Simulation summary

harmonic transition-state theory on r2SCAN+rVV10//rev-vdW-DF2 run on CH3OH(ads) → CH3O(ads) + H(ads) on the Ru(0001) surface (remark: the same calculation in rev-vdW-DF2 missed its lab check on barriers) finished: log10(k1/s⁻¹), forward step, T = 200 °C = 6.4, log10(k1/s⁻¹), forward step, T = 300 °C = 7.5, log10(k1/s⁻¹), forward step, T = 400 °C = 8.3, log10 of the reverse rate coefficient in s⁻¹ per surface site at 300 °C, for unit coverages of the reacting species = 0.5, log10 of the reactive sticking coefficient at 300 °C = -1.0